Calculated properties

[r²SCAN + defect scattering theory] AuAl (space group P2_1/m, monoclinic), N at a vacancy of Au near Au on Al's site, replacing one 2e Al atom whose nearest neighbor is Au at 2.59 Å, cell with β = 92° (remark: not checked against measurements; may depend on the cell's size; probably only metastable against splitting into two defects): Δρ0,avg/c in the dilute limit = 34.0 μΩ cm per at.%, Δρ0,a/c in the dilute limit = 55.5 μΩ cm per at.%, specific residual resistivity along the b axis (dilute limit) = 28.8 μΩ cm per at.%, specific residual resistivity along the c axis (dilute limit) = 17.8 μΩ cm per at.%